Computed values

crystal & case & theory & remark & result \\
\hline
a-SiO2-coated a-InGaZnO4 & O atom (bonded to 1 H at 0.97 Å, 1 Zn at 2.11 Å and 2 In at 2.20 to 2.42 Å; bonded to the added H; 2.0 Å into the amorphous InGaZnO4 from the interface) at an O vacancy with added H and F (charge +2; 2.9 Å into the amorphous InGaZnO4 from the interface) in a stack & HSE06 ΔSCF & atoms' shifts narrowly missed their lab check; one small model of the interface; includes a wider rearrangement of the stack & change in the same atom's O 1s binding energy on introducing the defect 2.00 eV \\
a-HfO2-coated WSe2 monolayer & O atom (bonded to 4 Hf at 2.11 to 2.27 Å; 2.6 Å from the defect's centre; 5.0 Å into the amorphous HfO2 from the interface) at an O vacancy (charge 0; 6.4 Å into the amorphous HfO2 from the interface) in a stack & HSE06 ΔSCF on HSE06+D3(BJ) geometries & atoms' shifts narrowly missed their lab check; one small model of the interface & O 1s XPS peak shift toward higher binding energy from the average position inside the amorphous HfO2 before the defect is introduced 0.24 eV \\
a-In–Ga–Zn–O with cation ratio In:Ga:Zn = 1:3:6 & O atom (of a hydroxyl; neighbours Ga at 1.93 Å (which has 4 O), Ga at 1.98 Å (4 O); H at 0.975 Å; 0.98 Å from the defect) at interstitial H (charge +1; as a hydroxyl; nearest metals Ga at 2.4 Å, Ga at 2.5 Å, Zn at 2.8 Å, In at 3.4 Å and Zn at 3.5 Å) & HSE06 ΔSCF on r2SCAN geometries & a learned potential made the glass; without the cell's charged background, about 0.2 eV higher per unit of positive charge & core-electron binding energy shift ΔCEBE of O 1s from the O mean in the defect-free film 2.64 eV \\
amorphous In-Zn oxide (In:Zn = 1:5) & O atom (neighbours Zn at 1.89 Å (which has 4 O), Zn at 1.94 Å (4 O), Zn at 1.96 Å (3 O), Zn at 2.04 Å (5 O); 2.79 Å from the defect) at interstitial H (charge -1; as H on metal; nearest metals Zn at 1.7 Å, Zn at 1.7 Å, Zn at 2.9 Å, Zn at 3.1 Å and Zn at 3.2 Å) & r2SCAN ΔSCF & not checked against measurements; a learned potential made the glass; usually not the lowest form at this charge; without the cell's charged background, about 0.2 eV higher per unit of positive charge & core-electron binding energy shift ΔCEBE of O 1s from the O mean in the defect-free film -0.28 eV \\